Calculated properties

## Ag4Cu (#123)
DFT-r2SCAN results
formation energy: 0.05 eV/atom

## Hf2ZrS3Se3 (#157)
r2SCAN+D3(BJ) results
formation energy: -1.72 eV/atom

## Fe6Co2PdPtNi2 (#8)
DFT-r2SCAN results
remark: doubtful: it includes the strain energy of another functional's geometry
formation energy: -0.07 eV/atom

## Hf2ZrTiN2 (#38)
DFT-HSE06 results
remark: doubtful: it includes the strain energy of another functional's geometry
formation energy: -1.30 eV/atom